- CHCHCHCCCHO(ads) → CHCHCHCCCO(ads) + H(ads) on the Ru(10-11) surface: rev-vdW-DF2 (remark: not checked against measurements) reaction energy with each species adsorbed separately 0.13 eV
- In/P co-substituted anatase TiO2 with 1 In and 1 P on the Ti sublattice per 8 f.u., lowest-energy config. found, stress σ = 0: r2SCAN+rVV10 (remark: this method missed its lab check; these methods wrongly put other TiO2 phases below rutile) E − E_rutile -29.0 meV per formula unit
- gaseous Ru(CH3C(CH2)CHC(CH2)CH2)(dmpd), dmpd: 2,4-dimethylpentadienyl: ωB97M-V//ωB97X-D3(BJ) multiplicity of the electronic ground state 2
- a-InZnO (In:Zn = 5:1), In atom (bonded to 6 O at 2.04 to 2.50 Å), pristine structure from quench run 1: HSE06 on r2SCAN geometries (remark: such values missed their lab check, which had only other elements; a learned potential made the glass) C_Q(¹¹⁵In) -326 MHz